r2SCAN+rVV10 predicts that the band of the antisymmetric Ru-C stretch of CH bonded to two C and Ru (mixed with the skeletal bend at CH bonded to two C and Ru; one mode per cell) at the reacting site before the step O-Ru(C5H5)* + H2O → O-Ru(OH)* + CpH (earlier: RuCp2 binds at O-H and loses Cp as CpH) on α-cristobalite SiO2(101) with 4.9 single silanols per nm² (1.6 nm² cell) (remark: such values missed their lab check in r2SCAN+rVV10) has a band position (harmonic approximation) of 476 1/cm and an ω_harm (D in place of H) of 450 1/cm.